DFT results

Task: estimate the DFT (r2SCAN) result for TiGeSi (Fdd2).
Answer: density ρ 5.52 g/cm^3, energy relative to competing phases 97 meV/atom, cohesion energy 4.84 eV/atom and electronic DOS g(EF) 0.36 per eV per atom